compound & symmetry & functional & result \\
\hline
ordered Ta$_{0.5}$Nb$_{0.5}$Ga & No. 26 & r²SCAN & elastic constant (C44) 72.0 GPa; elastic constant (C55) 170 GPa; elastic constant (C66) 92.8 GPa \\
C$_3$H$_6$BiI$_2$NS$_2$ & No. 15 & r2SCAN+rVV10 & elastic constant (C44) 3.0 GPa; elastic constant (C55) 7.6 GPa; elastic constant (C66) 3.7 GPa; elastic constant (C15) 3.3 GPa; elastic constant (C25) 3.0 GPa; elastic constant (C35) -1.7 GPa \\
Y4Ni2GaGe4 & C2/m & r²SCAN & elastic constant (C11) 168 GPa; elastic constant (C12) 76.8 GPa; elastic constant (C13) 40.0 GPa; elastic constant (C22) 184 GPa; elastic constant (C23) 54.4 GPa; elastic constant (C33) 174 GPa \\
Cu$_3$KP$_3$O$_8$F$_6$ & No. 15 & r²SCAN & elastic constant (C11) 76.4 GPa; elastic constant (C12) 26.1 GPa; elastic constant (C13) 30.4 GPa; elastic constant (C22) 36.7 GPa; elastic constant (C23) 18.8 GPa; elastic constant (C33) 61.7 GPa \\